1. [Cu(C₁₀H₁₂N₂O₈)(OH)]3− in water, distorted octahedral, doublet, ligand bound by 2 amine N and 3 carboxyl O; ligand, in any protonation state: ethylenediaminetetraacetate: B3LYP-D4/C-PCM with no outer waters smallest bond length r(Cu–O) to a ligand carboxyl group 2.038 Å, longest bonded Cu–O(carboxy) distance 2.411 Å, shortest interatomic distance from Cu to the ligand's amine N 2.100 Å, longest Cu–N bond to the ligand's amino group 2.427 Å, r(Cu-OH) 1.934 Å